| Compound | Space group | Case | Method | E_form at the VBM (q = +1) [eV] | E_form at the VBM (q = 0) [eV] | E_form at the VBM (q = -1) [eV] |
|---|---|---|---|---|---|---|
| LaCuTeS | P21/c | F on Te's site, in the growth that favours it most | r2SCAN with HSE06 band edges | 1.75 | 2.80 | 4.04 |
| monoclinic ZnCdTe2 | Cm, monoclinic | point defect Al_Zn, 2a site (0.75, 0, 0.42), most favorable growth conditions for the defect | r2SCAN+rVV10 with HSE06 band edges | -0.84 | 0.98 | 2.99 |
| triclinic V4Bi6CaO20 | P-1, triclinic | point defect Sn_Bi, 2i site at (0.2, 0.71, 0.67), under the growth conditions most favorable for the defect | r2SCAN with HSE06 band edges | -0.96 | 1.43 | 3.46 |
| hexagonal GaSr3N3 | P63/m, hexagonal | point defect H_i, under the most favorable growth conditions for the defect | r2SCAN with HSE06 band edges | -0.95 | 0.45 | 2.02 |